tetragonal lithium orthoniobate (No. 139), (110) plane strained biaxially by +0.75%
functional: DFT (r2SCAN)
lattice parameter along the a axis: 4.114 Å
c-axis length: 8.517 Å
mass density: 4.095 g/cc
average nearest-neighbor distance: 2.005 Å
minimum first-shell coordination distance d_min of O: 1.911 Å
longest O bond length in the first coordination shell: 2.348 Å

tetragonal iron disilicide (No. 123), (001) plane strained biaxially by -0.8%
functional: DFT (r2SCAN)
lattice parameter along the a axis: 2.658 Å
c-axis length: 5.125 Å
mass density: 5.136 g/cc
average nearest-neighbor distance: 2.338 Å
minimum first-shell coordination distance d_min of Fe: 2.340 Å
longest Fe bond length in the first coordination shell: 2.340 Å
measured: unstrained FeSi2 (tetragonal, P4/mmm): density = 4.74 g/cm³ (298 K); unstrained FeSi2 (α, P4/mmm): a = 2.695 Å

tetragonal Sn2Ni2BaO7 (No. 139)
functional: hybrid DFT (HSE06)
remark: not the ground state
lattice parameter along the a axis: 4.144 Å
c-axis length: 16.99 Å
mass density: 6.874 g/cc
average nearest-neighbor distance: 2.124 Å

Al3PSb2 (I-4m2), at 1.5 GPa
functional: DFT (r2SCAN)
lattice parameter along the a axis: 4.173 Å
c-axis length: 17.68 Å
mass density: 3.835 g/cc
average nearest-neighbor distance: 2.526 Å
minimum first-shell coordination distance d_min of P: 2.433 Å
longest P bond length in the first coordination shell: 2.433 Å

tetragonal Ag2CaSe4 (No. 88)
functional: DFT (r2SCAN)
lattice parameter along the a axis: 7.485 Å
c-axis length: 12.32 Å
mass density: 5.503 g/cc
average nearest-neighbor distance: 2.580 Å
mean bond length at the Ca site for 8-fold coordination: 3.059 Å

tetragonal AlAgZr2 (No. 123), +1.5% strain applied along the [110] axis
functional: DFT (r2SCAN)
lattice parameter along the a axis: 3.084 Å
c-axis length: 8.189 Å
mass density: 6.766 g/cc
average nearest-neighbor distance: 2.963 Å
minimum first-shell coordination distance d_min of Ag: 3.005 Å
longest Ag bond length in the first coordination shell: 3.084 Å

Ac2YTl3Te6 (C2/m), +1% biaxial strain in the (010) plane
functional: hybrid DFT (HSE06)
lattice parameter along the a axis: 8.209 Å
b-axis lattice constant: 13.97 Å
c-axis length: 8.671 Å
mass density: 6.765 g/cc
average nearest-neighbor distance: 3.254 Å
minimum first-shell coordination distance d_min of Te: 3.126 Å

TaNb3Mo4 (Pmmm)
functional: DFT (r2SCAN)
lattice parameter along the a axis: 3.218 Å
b-axis lattice constant: 4.551 Å
c-axis length: 9.101 Å
mass density: 10.51 g/cc
average nearest-neighbor distance: 2.783 Å

hexagonal CuAgLa2Si2 (No. 187)
functional: DFT (r2SCAN)
lattice parameter along the a axis: 4.356 Å
c-axis length: 8.270 Å
mass density: 6.175 g/cc
average nearest-neighbor distance: 2.752 Å

monoclinic PbAgBr3 (No. 6)
functional: DFT (r2SCAN)
lattice parameter along the a axis: 6.018 Å
b-axis lattice constant: 4.449 Å
c-axis length: 7.491 Å
mass density: 4.987 g/cc
average nearest-neighbor distance: 2.823 Å
lattice angle β of the conventional cell: 112.9 degrees

orthorhombic Ni2W (No. 71), (001) plane strained biaxially by +2%
functional: DFT (r2SCAN)
lattice parameter along the a axis: 2.685 Å
b-axis lattice constant: 3.678 Å
c-axis length: 7.555 Å
mass density: 13.41 g/cc
average nearest-neighbor distance: 2.503 Å
minimum first-shell coordination distance d_min of Ni: 2.503 Å

GaAl2BP4 (R3m), +1.2% biaxial strain in the (0001) plane
functional: DFT (r2SCAN)
lattice parameter along the a axis: 3.761 Å
c-axis length: 36.53 Å
mass density: 2.877 g/cc
average nearest-neighbor distance: 2.227 Å
minimum first-shell coordination distance d_min of Al: 2.329 Å
longest Al bond length in the first coordination shell: 2.371 Å